Simulation summary

Al1 Mo1 N2 (space group P-3m1) | PET-OMat-S (machine-learned potential) | lowest ω_opt(Γ) (< 0 if imaginary) 224.6 cm-1
In3TiSn2O6 (space group C2/c) | r2SCAN | magnetic moment per atom 0.07 Bohr magnetons per atom